Crystal  System  Method  Remark  Initial-state oxygen 1s core-electron binding energy minus its mean value in the film without defects [eV]  Initial-state O 1s core-level binding energy shift relative to the same atom in the defect-free structure [eV]
amorphous InGaO_x (In/Ga = 1/2)  O atom (bonded to 2 In and 2 Ga; 4.00 Å from the defect) at interstitial H (charge -1; as H on metal; nearest metals In at 1.8 Å, Ga at 2.3 Å, Ga at 2.5 Å, In at 3.0 Å and In at 3.1 Å)  DFT (r2SCAN)  not checked against measurements; a learned potential made the glass; usually not the lowest form at this charge; without the cell's charged background, about 0.2 eV higher per unit of positive charge; with the core hole its sign may differ  0.54  -0.10
amorphous InGaO_x (In/Ga = 2/1)  O atom (bonded to 3 In and 1 Ga; 3.24 Å from the defect) at an O vacancy (charge +2; the missing O was bonded to 2 In and 1 Ga; nearest metals Ga at 2.0 Å, In at 2.3 Å, In at 2.5 Å, Ga at 2.7 Å and In at 3.0 Å)  DFT (r2SCAN)  not checked against measurements; a learned potential made the glass; without the cell's charged background, about 0.2 eV higher per unit of positive charge; with the core hole its sign may differ  0.14  0.15
amorphous InZnO_x (In/Zn = 1/1)  O atom (bonded to 3 In and 1 Zn; to 2 In and 1 Zn without the defect; 3.54 Å from the defect) at an O vacancy holding one H (charge -1; as H on metal; the missing O was bonded to 1 In and 3 Zn; nearest metals Zn at 2.2 Å, Zn at 2.2 Å, Zn at 2.2 Å, In at 2.3 Å and Zn at 2.7 Å)  DFT (r2SCAN)  not checked against measurements; a learned potential made the glass; it may ionize in a larger cell; metals trap two of the electrons, and in HSE06 such forms are almost never as stable as charge +1; without the cell's charged background, about 0.2 eV higher per unit of positive charge; with the core hole its sign may differ  0.31  0.23